Calculated properties

ordered Sr0.5Ca0.5CuGa (space group P-3m1) by optB88-vdW => electronic density of states near the Fermi level (within about 0.2 eV) 0.722 states/eV per atom
VFe4AlGe2 (space group R-3m) by r²SCAN => crystallographic density D_x 8.218 g/cm³, average nearest-neighbor distance 2.432 Å, a-axis lattice constant 3.992 Å, lattice parameter c 19.62 Å, mean Ge-site bond distance (CN = 8) 2.447 Å
BAl3P3As (space group P3m1) by r²SCAN => calculated smallest direct gap 0.752 eV
RbLiZnSe2 (space group I-4m2) by TASK => conduction-band effective mass 0.29 m_0